DFT results

| crystal | space group | case | functional | remark | calculated band gap [eV] | lab value |
|---|---|---|---|---|---|---|
| Sc2BiSbSe4Te2 | - | two-dimensional (2D) nanosheet, in-plane strain: -2%, biaxial | hybrid DFT (HSE06) | - | 1.63 | - |
| La4LuSc3O12 | P-1, no. 2 | under uniaxial strain of +2% in the [001] direction | DFT (r2SCAN) | - | 4.37 | - |
| Zr3Nb2O10 | C2/m, no. 12 | under uniaxial strain of -1.6% in the [100] direction | DFT (PBEsol) | - | 0.00 | - |
| wurtzite GaN | P63mc | +1.5% biaxial strain in the (0001) plane | HSE06@PBE | - | 3.00 | unstrained GaN (hexagonal, P63mc): band gap 3.45 eV |
| Ru2AsS | Pmm2, no. 25 | - | DFT (PBE) | - | 0.00 | - |
| Hf3Zr2TiN6 | C2/m | +3.6% uniaxial strain along [001] | DFT (r2SCAN) | - | 0.00 | - |
| NaLi2CuZrSe4 | P-42m, no. 111 | - | DFT (PBE) | - | 2.07 | - |
| RbH8InN4 | P4/n, no. 85 | (001) biaxial strain, ε = -0.75% | DFT (PBEsol) | - | 2.40 | - |
| KH | Fm-3m | - | hybrid DFT (HSE06) | - | 4.46 | - |
| WMoO6 | Amm2 | - | GW (G0W0 from PBE) | - | 2.56 | - |
| MgSnZn2O4 | Cm | +1.5% uniaxial strain along [001] | HSE06@PBE | - | 1.98 | - |
| Ga5AlP6 | P3m1, no. 156 | - | HSE06@PBE | - | 2.25 | - |
| GeSiO4 | Cmmm | +3% biaxial strain in the (001) plane | GLLB-SC | - | 5.01 | - |
| Sr2Pb2O3S | Fmm2, no. 42 | (001) biaxial strain, ε = +1.6% | DFT (LDA) | - | 0.54 | - |
| lutetium niobate | P-4m2, no. 115 | - | DFT (PBEsol) | doubtful | 1.72 | - |
| YSc2AlN4 | Cm | +2% biaxial strain in the (001) plane, other dimensions held | GLLB-SC | - | 1.84 | - |
| Pd3Cu3Sn2 | R-3m, no. 166 | external pressure of 8 GPa | DFT (PBE) | - | 0.00 | - |
| vanadyl molybdate | - | two-dimensional (2D) nanosheet | DFT (PBEsol) | - | 0.00 | - |
| MnCd2Al | Fm-3m, no. 225 | - | DFT (LDA) | - | 0.00 | - |
| In4B4As3Bi5 | Pmm2, no. 25 | - | DFT (PBEsol) | - | 0.00 | - |
| MoZrCrN3 | P3m1, no. 156 | - | hybrid DFT (HSE06) | not the ground state | 0.00 | - |
| Ba2SrTi3O9 | Pm, no. 6 | ε_biax = +2.4% in the (001) plane, all other strains zero | B3LYP | - | 3.84 | - |
| Cu2GaInO4 | P-3m1, no. 164 | - | DFT (PBEsol) | - | 0.46 | - |
| SnSi3O8 | Fmm2, no. 42 | - | DFT (r2SCAN) | - | 3.99 | - |